Calculated properties

Formula & Symmetry & Case & Method & Remark & Result \\
\hline
amorphous SiO2 with 4.1 OH per nm² & - & reaction O-H* + InMe3 → O-InMe2* + CH4 (InMe3 = trimethylindium) at a full inhibitor layer of (dimethylamino)trimethylsilane (bound by SiMe3(NMe2) + H* → SiC3H9* + C2H7N; 2.8 per nm²), less one molecule per cell,, 1.45 nm² cell & r2SCAN+rVV10 & one patch of a glass that a learned potential made; the slab has a lower form & interatomic distance between the reacting hydrogen and carbon atoms at the transition state 1.52 angstrom; transition-state In-O distance of the reacting pairs, shorter of the two 2.41 angstrom; longer active In-O distance in the transition state 2.69 angstrom; interatomic distance between the reacting oxygen and hydrogen atoms at the transition state 1.13 angstrom; interatomic distance between the reacting indium and carbon atoms at the transition state 2.42 angstrom \\
gas-phase reaction AlCl2(OMe) → AlCl2 + OMe & - & - & ωB97M-V//PBE0-D3(BJ) & not checked against measurements & ΔH_diss(298 K) of the bond 469.3 kJ mol⁻¹; Gibbs energy change on reaction at 298 K and 1 bar 422 kJ mol⁻¹; Gibbs energy change on reaction at 500 K and 1 bar 388 kJ mol⁻¹; Gibbs energy change on reaction at 700 K and 1 bar 354 kJ mol⁻¹ \\
clean Cu(111) surface & - & reaction Ru(EtCp)2 → Ru(EtCp)* + EtCp* (Ru(EtCp)2 = bis(ethylcyclopentadienyl)ruthenium), 0.88 nm² cell & optB88-vdW//r2SCAN+rVV10 & r2SCAN+rVV10 missed its lab check on barriers; from a constrained structure, not a true saddle & transition-state energy relative to the adsorbed state 0.93 eV; transition-state energy relative to the separated reactants -0.23 eV \\
Al2Y & Fd-3m & interstitial Y & DFT (PBEsol) & the same calculation in r2SCAN missed its lab check on diffusion in compounds; its lowest form is Y on Al's site plus Al interstitial; a lower path may exist & migration barrier Em 1.37 eV; activation enthalpy of diffusion, ΔHf + ΔHm, at stoichiometry and 300 °C 5.97 eV; Em relative to the lowest metastable minimum on the path 0.21 eV \\